{"formula": "InSb", "sg": "P3m1", "case": "Te substituting for In, 1 in 18", "xc": "HSE06", "maximum local spin moment [Bohr magnetons]": 0.162}
{"formula": "MoNb2Se4Te2", "sg": "P3m1", "xc": "r2SCAN+rVV10", "remark": "doubtful: a missing or small moment may come from starting with too little spin, or none", "maximum local spin moment [Bohr magnetons]": 0.000}
{"formula": "chromium(II) bromide", "sg": "P42/mnm", "xc": "r2SCAN+SOC", "maximum local spin moment [Bohr magnetons]": 3.830, "largest absolute orbital contribution to an atom's magnetic moment [Bohr magnetons]": 0.004}
{"formula": "V3SrO8", "sg": "C2/m", "case": "(110)-oriented surface, 4.7 Å thick film", "xc": "SOGGA", "maximum local spin moment [Bohr magnetons]": 0.870}
{"formula": "Mn2YPN", "sg": "Cmcm", "xc": "HSE12s", "maximum local spin moment [Bohr magnetons]": 3.565}
{"formula": "K4HClBr2", "sg": "P2/m", "case": "Se substituting for Cl, 1 in 4", "xc": "r2SCAN", "remark": "doubtful: differences from other cells or methods may come from unequal k-meshes, smearings or other settings", "maximum local spin moment [Bohr magnetons]": 0.791}
{"formula": "MnKSbI6", "sg": "P312", "case": "(11-20)-oriented surface, 3.8 Å thick film", "xc": "r2SCAN", "remark": "doubtful: the result may have an error that comes from the set-up or the analysis", "maximum local spin moment [Bohr magnetons]": 4.505}
{"formula": "Mo2BaF8", "sg": "Immm", "case": "(010)-oriented surface, 4.2 Å thick film", "xc": "HSE06", "remark": "not the ground state", "maximum local spin moment [Bohr magnetons]": 1.959}
{"formula": "ScUS3", "sg": "Cmcm", "xc": "HSE06", "maximum local spin moment [Bohr magnetons]": 2.363}
{"formula": "Ni12Co3Fe", "sg": "Amm2", "xc": "HSE06", "maximum local spin moment [Bohr magnetons]": 3.421}
{"formula": "SmSF", "sg": "P4/nmm", "xc": "HISS", "maximum local spin moment [Bohr magnetons]": 4.939}
{"formula": "VAsTe", "sg": "Immm", "xc": "HSE06", "maximum local spin moment [Bohr magnetons]": 1.499}
{"formula": "Ga20SnP15Sb6", "sg": "Cm", "xc": "PBE0", "remark": "doubtful", "maximum local spin moment [Bohr magnetons]": 0.061}
{"formula": "double perovskite OsYBa2O6", "case": "Hf incorporated on the Y sublattice, substitution level 1/4", "xc": "HSE06", "remark": "not the ground state; doubtful: differences from other cells or methods may come from unequal k-meshes, smearings or other settings", "maximum local spin moment [Bohr magnetons]": 1.889}
{"formula": "CaPS3", "sg": "P21/c", "case": "Sb incorporated on the S sublattice (site 2 of 3), substitution level 1/24", "xc": "LDA", "remark": "doubtful: differences from other cells or methods may come from unequal k-meshes, smearings or other settings", "maximum local spin moment [Bohr magnetons]": 0.716}
{"formula": "ULiN2", "sg": "I41/amd", "case": "(001)-oriented surface, 8.3 Å thick film", "xc": "HSE06", "maximum local spin moment [Bohr magnetons]": 0.887}
{"formula": "TiVO4", "sg": "P21/m", "xc": "mBEEF", "maximum local spin moment [Bohr magnetons]": 1.056}
{"formula": "OsCsNO3", "sg": "Pnma", "case": "Cl incorporated on the O sublattice (3-fold site), substitution level 1/12", "xc": "r2SCAN", "remark": "doubtful", "maximum local spin moment [Bohr magnetons]": 0.313}
{"formula": "double perovskite TbNaCs2Cl6", "xc": "SOGGA", "maximum local spin moment [Bohr magnetons]": 5.784}
{"formula": "ZrCl2I2", "sg": "P2/c", "case": "neutral interstitial Cu, cell size N_atoms = 30", "xc": "rVV10", "maximum local spin moment [Bohr magnetons]": 0.198}
{"formula": "Ba3MnN3", "sg": "P63/m", "case": "(0001) surface, 5.4 Å film", "xc": "HSE06", "maximum local spin moment [Bohr magnetons]": 0.883}
{"formula": "FeSrO6I", "sg": "P312", "xc": "BLYP", "remark": "not the ground state", "maximum local spin moment [Bohr magnetons]": 3.929}
{"formula": "copper(II) orthovanadate", "sg": "P21/c", "xc": "TASK", "remark": "not the ground state", "maximum local spin moment [Bohr magnetons]": 0.649}
{"formula": "Ni3Se4O10Cl2", "sg": "C2/m", "xc": "PBEsol", "remark": "not the ground state", "maximum local spin moment [Bohr magnetons]": 1.547}
{"formula": "2H-vanadium diselenide", "xc": "r2SCAN", "maximum local spin moment [Bohr magnetons]": 1.102}
{"formula": "ZnGdAsO", "sg": "P4/nmm", "xc": "HSEsol", "maximum local spin moment [Bohr magnetons]": 6.856}
{"formula": "TiCr2MnSe6", "sg": "R3", "xc": "PBEsol", "maximum local spin moment [Bohr magnetons]": 3.425}
{"formula": "VMgO3", "sg": "Cmcm", "case": "(010)-oriented surface, 10.1 Å thick film", "xc": "r2SCAN", "maximum local spin moment [Bohr magnetons]": 0.802}
{"formula": "alpha-copper gallium oxide", "case": "Nb incorporated on the Ga sublattice, x_Nb = 25%", "xc": "HSE06", "remark": "doubtful: differences from other cells or methods may come from unequal k-meshes, smearings or other settings", "maximum local spin moment [Bohr magnetons]": 0.997}
{"formula": "cobalt(II) oxide", "sg": "P63mc", "observed": "CoO (Fm-3m): ordered moment 3.8 μB (for Co, bulk)", "xc": "r2SCAN", "remark": "not the ground state", "maximum local spin moment [Bohr magnetons]": 2.565}
{"formula": "Sc2V2O7", "sg": "C2/m", "case": "(010) surface, 13.3 Å film", "xc": "r2SCAN", "maximum local spin moment [Bohr magnetons]": 0.833}
{"formula": "FeCs2F6", "sg": "P-3m1", "case": "(11-20)-oriented surface, 9.1 Å thick film", "xc": "PBEsol", "maximum local spin moment [Bohr magnetons]": 3.299}